Formula	System	Functional	Remark	Removal energy (at the easiest site found, with any ligands taken from the surface) [eV]
AlN(10-10) slab, initially bare, with H surface coverage of 4.3 atoms per square nanometre	removal of one surface atom as NH3(g), 0.93 nm² cell	r2SCAN+rVV10	not checked against measurements; an upper bound	6.09